| formula | case | functional | remark | transition level above valence band of monolayer MoS2 (+1/0) [eV] | transition level above valence band of monolayer MoS2 (0/-1) [eV] |
|---|---|---|---|---|---|
| Hf replacing Mo near the interface of amorphous HfO$_{2}$ on a single MoS$_{2}$ layer | 3.0 Å into the 2D MoS$_{2}$ monolayer from interface 2, 6 S nearest neighbours | TASK | one site in one model; a broken-symmetry spin state | 0.11 | 0.66 |